DFT results

| compound | space group | case | method | result |
|---|---|---|---|---|
| Cu2SrSe2 | No. 164 | (11-20) surface, 10.3 Å thick film | HISS | calculated Eg^dir 2.221 eV |
| Sc4IrCu2Zn | R-3m | (10-10) surface, 5.3 Å film | N12 | E_vac − EF 3.09 eV |